Calculated properties

r²SCAN run on Ga4HoNi (#63) finished: permittivity at 633 nm (ε1) = -3.2, permittivity at 633 nm (ε2) = 28
r²SCAN run on CaOSeZn (#186) finished: gap slope with pressure = 65.2 meV/GPa, calculated gap slope with log volume = -4.44 eV, calculated least direct gap slope with log volume = -4.44 eV, hydrostatic bulk modulus = 68.1 GPa
r²SCAN run on La2CoGaSn (P4/mmm) finished: field gradient Vzz (Sn) = -10.0 ×10²¹ V/m², field gradient's asymmetry (Sn) = 0.00
r²SCAN run on MgO6Ru2 (#162) finished: volume = 11 Å³ per atom